Computed values

Sc3Ir2Sn in P4/mmm, (110) surface, 8.8 Å film / HSE06 / calculated band gap: 0.0 eV